{"formula": "Ta3Nb2N5", "sg": "P-6m2", "case": "C substituting for N (next to 6 Nb), 6.67% C", "xc": "DFT (PBEsol)", "average DOS within approximately ±0.4 eV of the Fermi level [states/eV per atom]": 0.220}
{"formula": "intermetallic VIr8", "case": "thin (110)-oriented layer, about 11 Å thick ({100} on the underlying cubic axes)", "xc": "DFT-LDA", "average DOS within approximately ±0.2 eV of the Fermi level [states/eV per atom]": 1.109}
{"formula": "Cd2HgS2Te", "sg": "I-4m2", "case": "(100) surface, 4.3 Å film", "xc": "vdW-DF3-opt1", "ionization potential (IP) [eV]": 5.46}
{"formula": "zirconium niobium molybdenum sulfide ZrNb2MoS8", "sg": "Pmm2, #25", "xc": "r2SCAN+D3(BJ)", "heat of formation [eV per atom]": -1.28}